Relaxed structures from a DFT study of H on N's site at the threading screw (c-type) dislocation in AlN (P63mc)

They can include metastable forms and reference structures, such as a clean host or a free molecule. Learned potentials proposed many of the starting structures, and made any amorphous part.

The defect in the dipole's cell (Al336HN335), relaxed in r2SCAN:
672
Lattice="17.0646 -18.8737 2.4891 20.2065 18.8737 -2.4891 0 0 9.9566" pbc="T T T"
N 26.642 11.687 -1.42
N 17.39 11.658 -1.318
N 15.875 14.299 -1.296
N 20.461 11.692 -1.201
N 23.552 11.696 -1.236
N 18.913 14.404 -1.088
Al 14.246 9.851 -1.005
N 22.003 14.406 -1.045
Al 26.67 9.885 -0.879
Al 15.808 7.205 -0.818
Al 25.119 7.192 -0.758
Al 17.359 9.871 -0.756
Al 15.811 12.514 -0.804
N 20.44 17.112 -0.788
Al 20.455 9.887 -0.652
Al 23.561 9.89 -0.694
Al 25.116 12.582 -0.676
Al 17.351 4.497 -0.56
Al 18.904 7.185 -0.648
Al 22.009 7.192 -0.629
Al 18.901 12.582 -0.614
Al 22.007 12.586 -0.571
Al 20.455 4.497 -0.477
Al 23.571 4.502 -0.54
Al 17.342 15.268 -0.497
Al 20.449 15.279 -0.381
N 4.908 4.51 -0.105
N 31.209 1.887 -0.004
Al 1.79 0.887 0.094
Al 4.888 0.885 0.093
Al 35.945 0.883 0.146
N 7.975 4.614 0.1
Al 14.121 -0.922 0.195
N 9.329 2.073 0.174
N 32.836 4.53 0.213
Al 7.932 0.929 0.252
Al 32.751 0.929 0.283
N 9.596 7.202 0.409
Al 15.773 -3.578 0.489
Al 25.119 -3.572 0.52
Al 6.447 3.598 0.484
N 11.067 -4.496 0.599
N 11.156 4.497 0.592
N 11.157 9.877 0.56
N 29.894 -4.642 0.708
Al 11.06 1.5 0.673
N 29.713 4.505 0.675
Al 12.668 -3.525 0.821
Al 7.975 6.348 0.812
N 12.71 7.192 0.768
Al 26.641 -6.297 0.904
Al 29.684 -1.681 0.949
Al 31.318 3.542 0.903
Al 9.443 3.77 0.885
N 28.188 7.194 0.871
N 14.27 9.87 0.897
N 12.872 1.956 1.038
N 26.632 9.88 1.021
N 7.975 -4.481 1.055
Al 28.278 -3.75 1.07
N 14.283 4.545 1.098
N 26.63 4.474 1.098
N 15.823 7.196 1.082
N 25.087 7.185 1.139
N 17.365 9.894 1.144
N 15.81 12.593 1.095
Al 11.132 -6.28 1.176
N 31.526 -2.007 1.168
N 9.558 -1.733 1.221
N 28.245 1.689 1.242
Al 11.116 6.297 1.173
N 20.452 9.895 1.249
N 23.543 9.896 1.206
N 25.089 12.599 1.226
Al 9.573 -8.984 1.315
Al 29.774 -6.38 1.312
N 4.897 -4.472 1.347
N 17.35 4.466 1.34
Al 29.779 6.284 1.275
N 18.905 7.179 1.252
N 21.998 7.183 1.273
Al 12.675 8.985 1.331
N 18.905 12.607 1.286
N 21.996 12.604 1.329
N 20.447 4.471 1.425
N 23.551 4.471 1.364
N 17.345 15.312 1.395
Al 8.015 -6.296 1.549
Al 9.563 -3.615 1.51
N 6.421 -1.771 1.529
N 25.092 1.764 1.53
Al 28.219 3.59 1.546
Al 28.221 8.984 1.46
Al 14.239 11.656 1.5
N 20.443 15.306 1.517
N 34.394 -1.745 1.65
N 15.772 1.744 1.575
Al 12.703 3.676 1.56
Al 14.238 6.335 1.579
Al 26.667 6.29 1.621
Al 15.796 8.99 1.633
Al 31.361 -3.739 1.677
N 3.34 -1.766 1.672
N 18.886 1.765 1.659
N 21.996 1.768 1.656
Al 25.106 8.982 1.711
Al 26.65 11.654 1.662
Al 17.34 6.288 1.814
Al 23.558 6.291 1.848
Al 18.897 8.985 1.803
Al 22.002 8.988 1.831
Al 17.342 11.685 1.762
Al 23.553 11.685 1.842
Al 15.76 14.39 1.767
Al 6.464 -3.606 1.916
Al 15.775 3.602 1.912
Al 25.12 3.602 1.938
Al 20.449 6.29 1.906
Al 20.446 11.687 1.876
N 26.678 -0.984 1.955
N 17.308 -0.932 1.984
N 20.436 -0.924 1.968
N 23.555 -0.929 1.993
N 1.786 0.928 1.995
N 4.892 0.933 1.999
N 35.935 0.934 2.042
Al 18.878 14.385 1.988
Al 21.995 14.381 2.032
Al 3.352 -3.597 2.078
N 14.098 -0.977 2.115
N 7.938 0.944 2.117
Al 18.888 3.597 2.067
Al 22.001 3.599 2.072
Al 7.874 -0.883 2.226
Al 10.664 -0.713 2.205
Al 14.139 0.943 2.184
Al 26.578 0.863 2.184
N 32.728 0.97 2.203
N 18.861 -14.373 2.334
N 18.881 -3.61 2.252
N 22.001 -3.611 2.265
Al 32.764 -0.953 2.289
Al 4.884 -0.908 2.339
Al 29.35 0.69 2.281
Al 17.32 0.908 2.329
Al 23.541 0.912 2.329
Al 20.424 17.072 2.284
N 15.74 -14.37 2.426
N 20.436 -6.291 2.437
N 15.758 -3.617 2.385
N 25.126 -3.625 2.423
Al 1.787 -0.906 2.381
Al 35.942 -0.907 2.388
Al 20.438 0.909 2.354
N 10.97 1.003 2.437
N 6.466 3.623 2.39
N 17.314 -11.683 2.515
N 20.425 -11.675 2.486
N 18.876 -8.985 2.519
N 17.324 -6.296 2.489
N 23.553 -6.297 2.541
N 23.521 -11.645 2.608
N 15.769 -8.995 2.631
N 21.984 -8.973 2.556
N 14.203 -11.665 2.692
N 25.101 -8.997 2.742
N 14.211 -6.335 2.688
N 12.639 -3.678 2.727
Al 15.745 -1.767 2.723
Al 18.877 -1.78 2.655
Al 21.993 -1.781 2.665
Al 25.121 -1.779 2.742
N 29.741 -0.992 2.698
Al 3.342 1.785 2.678
N 9.547 3.697 2.745
N 8.021 6.327 2.712
N 26.652 -6.344 2.801
Al 6.426 1.788 2.777
Al 34.375 1.769 2.793
N 31.286 3.688 2.811
Al 17.31 -15.292 2.878
Al 20.414 -15.293 2.858
N 12.643 -8.985 2.884
Al 20.439 -4.473 2.906
N 28.225 -3.818 2.93
Al 14.205 -15.29 3.046
Al 18.874 -12.594 3.034
N 11.075 -11.671 2.992
Al 17.334 -4.475 2.962
Al 23.546 -4.474 2.993
Al 9.486 1.852 3.05
Al 4.902 4.489 2.97
Al 15.772 -12.591 3.135
Al 21.968 -12.584 3.082
Al 17.335 -9.894 3.144
Al 20.429 -9.882 3.109
Al 18.887 -7.18 3.069
Al 21.982 -7.171 3.099
N 11.084 -6.297 3.078
Al 28.204 -1.945 3.064
N 11.156 6.276 3.074
Al 23.515 -9.869 3.228
N 9.533 -8.984 3.213
Al 15.794 -7.199 3.191
N 29.803 -6.338 3.21
Al 14.245 -4.534 3.173
Al 7.971 4.524 3.231
N 29.733 6.303 3.177
N 12.709 8.968 3.231
Al 14.232 -9.882 3.324
Al 25.074 -7.202 3.286
Al 26.609 -4.555 3.319
Al 12.725 -1.955 3.312
Al 32.89 4.543 3.253
Al 12.672 -12.572 3.378
N 7.954 -6.326 3.45
N 9.42 -3.721 3.38
Al 31.365 1.968 3.406
N 28.06 3.72 3.419
N 28.19 8.995 3.36
N 14.268 11.666 3.395
Al 26.632 -9.883 3.486
Al 12.68 -7.196 3.475
N 12.67 3.523 3.457
N 14.251 6.269 3.474
N 26.608 6.332 3.523
Al 9.563 7.192 3.48
N 15.813 8.971 3.529
Al 11.122 -9.89 3.62
Al 28.187 -7.204 3.61
N 31.297 -3.541 3.574
N 25.08 8.998 3.611
Al 11.124 9.884 3.638
N 26.633 11.675 3.564
Al 11.1 -4.508 3.664
Al 11.072 4.495 3.689
Al 29.736 4.507 3.735
N 17.352 6.265 3.711
N 18.906 8.977 3.702
N 21.997 8.986 3.732
N 17.362 11.686 3.658
N 23.545 11.702 3.743
N 15.813 14.403 3.652
Al 9.566 -7.204 3.834
Al 29.741 -4.561 3.821
N 6.422 -3.573 3.826
N 10.96 -1.373 3.798
N 15.788 3.56 3.803
N 25.075 3.571 3.847
N 20.446 6.274 3.805
N 23.536 6.278 3.75
N 20.453 11.694 3.778
N 29.601 1.414 3.864
Al 12.663 7.186 3.857
Al 28.214 7.206 3.94
N 18.9 14.402 3.891
N 22.002 14.408 3.934
N 3.332 -3.569 3.978
N 26.547 0.832 4.04
N 18.889 3.571 3.964
N 21.983 3.573 3.97
Al 14.229 9.875 3.973
N 7.895 -0.867 4.072
N 14.13 0.865 4.099
Al 26.66 9.88 4.103
Al 7.963 -4.591 4.171
Al 9.281 -2.052 4.206
N 4.87 -0.875 4.238
N 32.735 -0.873 4.207
N 17.313 0.876 4.221
N 23.516 0.879 4.225
Al 27.919 2.048 4.232
Al 14.2 4.484 4.151
Al 26.61 4.592 4.216
Al 15.779 7.185 4.158
Al 25.091 7.22 4.222
Al 17.339 9.883 4.217
Al 15.782 12.581 4.151
N 20.454 17.109 4.186
Al 31.003 -1.716 4.306
N 1.777 -0.876 4.281
N 35.927 -0.874 4.282
N 20.429 0.88 4.251
Al 12.467 1.766 4.258
Al 18.887 7.187 4.327
Al 20.446 9.889 4.326
Al 23.551 9.899 4.285
Al 25.114 12.585 4.303
Al 4.894 -4.5 4.425
Al 17.317 4.49 4.415
Al 23.54 4.502 4.44
Al 21.995 7.195 4.35
Al 18.892 12.582 4.365
Al 22.002 12.589 4.408
Al 20.435 4.497 4.5
Al 17.334 15.268 4.48
N 15.809 -1.823 4.618
N 18.899 -1.809 4.554
N 22.011 -1.81 4.562
N 3.369 1.812 4.579
Al 15.712 1.801 4.595
Al 20.448 15.278 4.594
Al 6.423 -1.806 4.666
N 25.157 -1.803 4.65
Al 34.326 -1.801 4.675
N 6.508 1.81 4.679
Al 18.866 1.806 4.729
Al 21.979 1.81 4.739
Al 25.071 1.799 4.651
N 34.426 1.825 4.69
N 17.306 -15.258 4.778
N 20.42 -15.259 4.759
N 20.451 -4.494 4.807
Al 3.333 -1.804 4.756
N 14.187 -15.255 4.942
N 18.876 -12.575 4.935
N 17.338 -4.503 4.862
N 23.573 -4.494 4.897
N 28.301 -1.887 4.94
N 9.69 1.856 4.907
N 4.933 4.502 4.873
N 15.759 -12.572 5.035
N 21.985 -12.567 4.984
N 17.331 -9.892 5.044
N 20.439 -9.879 5.01
N 18.89 -7.19 4.969
N 22.003 -7.181 5.001
Al 20.451 -0.883 5.042
N 23.545 -9.872 5.128
N 15.792 -7.222 5.09
N 14.27 -4.61 5.069
N 12.913 -2.071 5.145
Al 17.353 -0.883 5.055
Al 23.568 -0.881 5.052
Al 1.808 0.887 5.072
Al 4.925 0.883 5.082
Al 35.979 0.886 5.11
N 8.053 4.516 5.122
N 32.903 4.618 5.149
Al 17.298 -17.089 5.185
N 14.212 -9.871 5.223
N 25.114 -7.203 5.187
N 26.668 -4.535 5.208
Al 14.309 -0.927 5.221
Al 26.758 -0.919 5.156
Al 8.119 0.924 5.182
N 12.651 -12.53 5.269
Al 18.897 -3.576 5.331
Al 22.002 -3.576 5.345
Al 32.934 0.912 5.302
N 31.533 2.063 5.251
Al 18.868 -14.392 5.411
N 26.667 -9.891 5.385
N 12.65 -7.2 5.377
N 9.61 7.194 5.378
Al 15.765 -14.393 5.505
N 11.09 -9.882 5.521
N 28.23 -7.207 5.509
Al 20.442 -6.273 5.515
Al 15.797 -3.594 5.451
Al 25.107 -3.574 5.506
Al 6.472 3.582 5.478
N 11.159 9.881 5.537
Al 17.331 -11.693 5.592
Al 20.426 -11.684 5.564
Al 18.887 -8.982 5.596
Al 21.981 -8.97 5.636
Al 17.346 -6.283 5.563
Al 23.546 -6.273 5.619
N 11.088 -4.496 5.564
Al 11.183 -1.498 5.648
N 11.177 4.497 5.582
N 29.719 4.507 5.637
Al 23.512 -11.667 5.697
Al 15.799 -8.997 5.711
N 9.537 -7.194 5.735
N 29.807 -4.517 5.705
Al 29.799 1.479 5.732
Al 14.235 -11.668 5.764
Al 25.083 -8.985 5.824
Al 14.271 -6.344 5.781
Al 9.575 3.527 5.806
Al 8.017 6.295 5.784
N 12.705 7.184 5.753
N 28.184 7.213 5.841
Al 26.638 -6.295 5.891
Al 12.801 -3.767 5.855
Al 28.201 -3.547 5.851
Al 31.432 3.775 5.93
N 14.262 9.874 5.869
Al 12.679 -8.99 5.961
N 9.37 -1.955 6.018
N 14.269 4.481 6.033
N 26.642 9.905 6.003
Al 11.121 -11.676 6.076
Al 11.129 -6.297 6.142
N 7.962 -4.546 6.075
N 27.989 1.957 6.051
N 26.606 4.558 6.121
N 15.812 7.181 6.053
N 25.078 7.215 6.123
N 17.367 9.877 6.115
N 15.836 12.553 6.05
N 12.685 1.735 6.197
Al 11.113 6.28 6.163
Al 29.775 6.306 6.24
N 18.904 7.177 6.228
N 20.453 9.895 6.227
N 23.543 9.908 6.186
N 25.1 12.611 6.202
Al 9.573 -8.987 6.29
Al 29.74 -6.296 6.288
N 4.894 -4.466 6.325
N 31.252 -1.677 6.341
N 17.347 4.472 6.317
N 23.537 4.483 6.338
N 21.995 7.189 6.251
Al 12.675 8.98 6.309
N 18.911 12.6 6.266
N 22.002 12.608 6.308
N 20.446 4.474 6.401
Al 28.227 9.001 6.439
N 17.366 15.305 6.388
Al 9.54 -3.675 6.536
N 15.818 1.773 6.499
N 25.094 1.766 6.548
Al 12.68 3.616 6.489
Al 14.231 6.294 6.533
Al 14.238 11.663 6.463
N 20.459 15.307 6.493
Al 8.009 -6.336 6.551
Al 31.286 -3.585 6.59
N 34.432 -1.77 6.58
N 6.47 -1.743 6.562
N 18.897 1.77 6.63
N 21.996 1.774 6.64
Al 28.183 3.683 6.588
Al 26.657 6.346 6.625
Al 15.79 8.981 6.602
Al 26.674 11.691 6.641
N 3.356 -1.762 6.657
Al 25.109 9.008 6.694
Al 17.356 11.657 6.737
Al 17.339 6.291 6.79
Al 23.555 6.301 6.826
Al 18.9 8.979 6.78
Al 22.005 8.993 6.81
Al 23.562 11.695 6.82
Al 15.825 14.295 6.756
Al 6.469 -3.601 6.895
N 20.449 -0.922 6.943
Al 15.779 3.607 6.889
Al 25.107 3.618 6.907
Al 20.449 6.292 6.883
Al 20.454 11.685 6.855
N 17.349 -0.93 6.961
N 23.556 -0.923 6.95
N 1.812 0.929 6.973
N 4.935 0.934 6.977
N 35.976 0.934 7.016
Al 18.891 3.6 7.04
Al 18.901 14.378 6.969
Al 22.01 14.384 7.01
N 17.316 -17.059 7.084
Al 3.355 -3.595 7.06
N 14.304 -0.941 7.086
N 26.717 -0.925 7.065
N 8.143 0.979 7.102
Al 22 3.604 7.052
N 18.894 -3.61 7.233
N 22.009 -3.61 7.247
Al 8.103 -0.943 7.169
Al 11.57 0.721 7.177
Al 14.363 0.886 7.196
N 32.927 0.939 7.174
Al 26.709 0.978 7.157
N 18.876 -14.373 7.313
Al 4.921 -0.906 7.321
Al 32.971 -0.894 7.281
Al 17.355 0.911 7.302
Al 20.447 0.911 7.33
Al 23.554 0.916 7.303
Al 20.455 17.071 7.267
N 15.761 -14.363 7.405
N 20.445 -6.294 7.416
N 15.78 -3.62 7.358
N 25.128 -3.604 7.406
N 11.275 -0.996 7.408
Al 1.804 -0.906 7.36
Al 35.975 -0.907 7.359
Al 30.249 -0.651 7.444
N 6.488 3.62 7.374
N 17.325 -11.68 7.493
N 20.437 -11.679 7.466
N 18.884 -8.987 7.498
N 21.995 -8.98 7.536
N 17.334 -6.298 7.465
N 23.562 -6.292 7.519
N 23.547 -11.671 7.594
N 15.779 -8.986 7.61
Al 18.897 -1.78 7.637
Al 21.997 -1.778 7.637
N 29.863 1.063 7.562
N 14.224 -11.638 7.664
N 25.111 -8.99 7.723
N 14.227 -6.322 7.682
N 12.697 -3.694 7.715
Al 15.816 -1.784 7.744
Al 25.089 -1.76 7.7
Al 3.368 1.785 7.652
Al 6.497 1.77 7.713
N 9.604 3.679 7.712
N 8.034 6.337 7.675
Al 20.431 -15.293 7.836
N 26.672 -6.311 7.788
N 28.24 -3.621 7.789
Al 34.447 1.788 7.813
N 31.341 3.726 7.787
Al 17.325 -15.291 7.857
N 12.647 -8.976 7.861
Al 17.347 -4.481 7.937
Al 20.448 -4.476 7.886
Al 14.225 -15.277 8.009
Al 18.883 -12.593 8.013
N 11.087 -11.659 7.979
Al 18.894 -7.182 8.047
N 11.089 -6.272 8.043
Al 23.557 -4.47 7.978
Al 12.756 -1.848 8.019
Al 4.914 4.483 7.952
Al 15.782 -12.583 8.11
Al 21.981 -12.591 8.065
Al 17.341 -9.891 8.123
Al 20.437 -9.885 8.088
Al 21.992 -7.174 8.077
Al 31.412 1.895 8.104
N 11.16 6.294 8.065
N 29.74 6.292 8.141
Al 23.531 -9.88 8.205
N 9.538 -8.964 8.192
Al 15.805 -7.194 8.178
N 29.782 -6.301 8.18
Al 14.274 -4.519 8.2
Al 26.657 -4.499 8.242
Al 28.048 -1.854 8.173
Al 7.999 4.537 8.16
N 12.714 8.972 8.209
Al 14.242 -9.864 8.304
Al 25.089 -7.188 8.263
Al 9.514 1.956 8.297
Al 32.92 4.539 8.279
N 28.195 8.986 8.339
Al 12.709 -12.522 8.363
Al 12.684 -7.185 8.448
N 7.995 -6.267 8.446
N 9.573 -3.52 8.434
N 12.822 3.72 8.36
N 14.292 6.321 8.434
N 14.302 11.62 8.363
Al 26.637 -9.89 8.461
N 31.421 -3.685 8.464
N 28.23 3.53 8.482
N 26.651 6.279 8.519
Al 9.564 7.195 8.463
N 15.836 8.972 8.503
Al 11.125 -9.874 8.6
Al 28.195 -7.199 8.59
Al 11.143 4.506 8.648
N 25.096 8.985 8.592
Al 11.121 9.873 8.617
Al 11.172 -4.491 8.661
Al 29.817 4.508 8.737
N 17.37 6.269 8.692
N 23.55 6.276 8.725
N 18.921 8.969 8.681
N 22.005 8.983 8.71
Al 9.583 -7.183 8.825
Al 29.769 -4.511 8.771
N 6.454 -3.558 8.786
N 11.279 1.373 8.777
N 15.821 3.573 8.799
N 25.101 3.581 8.799
N 20.46 6.272 8.784
Al 12.679 7.194 8.824
N 18.912 3.571 8.941
Al 28.232 7.195 8.93
N 3.352 -3.567 8.959
N 29.734 -1.347 9.007
N 14.344 0.867 9.043
N 22.006 3.577 8.951
Al 8.044 -4.482 9.129
N 8.112 -0.864 9.084
N 32.909 -0.865 9.134
N 26.746 0.918 9.068
Al 9.775 -1.764 9.241
N 4.926 -0.873 9.214
N 17.369 0.877 9.202
N 20.459 0.881 9.229
N 23.573 0.887 9.2
Al 28.493 1.736 9.218
Al 12.958 2.05 9.182
Al 26.698 4.486 9.172
Al 14.281 4.587 9.15
Al 31.52 -2.042 9.321
N 1.804 -0.877 9.259
N 35.97 -0.874 9.259
Al 4.925 -4.487 9.401
N 18.867 -1.808 9.537
N 21.97 -1.808 9.537
Al 6.529 -1.798 9.581
N 15.732 -1.808 9.646
N 25.014 -1.804 9.592
N 3.341 1.813 9.552
N 6.432 1.826 9.609
Al 15.817 1.807 9.635
Al 25.158 1.839 9.582
N 20.433 -15.258 9.736
H 27.512 -1.903 9.66
Al 3.371 -1.802 9.727
Al 34.414 -1.803 9.708
Al 18.905 1.808 9.715
Al 22.015 1.812 9.71
N 34.361 1.811 9.715
N 17.32 -15.257 9.758
N 17.315 -4.495 9.84
N 20.443 -4.493 9.786
N 14.208 -15.249 9.915
N 18.879 -12.572 9.913
N 18.882 -7.185 9.949
N 23.577 -4.495 9.879
N 12.551 -1.855 9.876
N 15.765 -12.564 10.011
N 21.99 -12.571 9.964
N 17.326 -9.881 10.024
N 20.438 -9.877 9.989
N 22.001 -7.18 9.978
Al 17.314 -0.88 10.046
Al 20.422 -0.881 10.024
Al 23.495 -0.87 10.046
Al 26.467 -0.781 10.042
N 23.546 -9.87 10.103
N 15.769 -7.191 10.075
N 14.192 -4.512 10.091
Al 17.324 -17.088 10.165
N 14.211 -9.864 10.203
N 25.117 -7.197 10.162
N 26.721 -4.511 10.154
N 12.667 -12.534 10.262
N 12.637 -7.189 10.346
Al 18.884 -3.576 10.309
Al 21.997 -3.576 10.322
Al 18.878 -14.39 10.39
N 26.665 -9.892 10.362
Al 15.778 -14.384 10.48
Al 20.429 -11.683 10.542
N 11.091 -9.878 10.498
N 28.232 -7.222 10.49
Al 17.336 -6.274 10.546
Al 20.438 -6.272 10.493
Al 17.333 -11.686 10.571
Al 18.884 -8.978 10.575
Al 21.98 -8.969 10.612
Al 23.544 -6.273 10.597
Al 23.519 -11.666 10.666
Al 15.79 -8.979 10.69
N 9.54 -7.187 10.722
Al 14.244 -11.662 10.751
Al 25.083 -8.983 10.798
Al 14.231 -6.29 10.753
Al 12.677 -8.979 10.939
Al 11.126 -11.674 11.049
N 17.29 -17.062 12.067
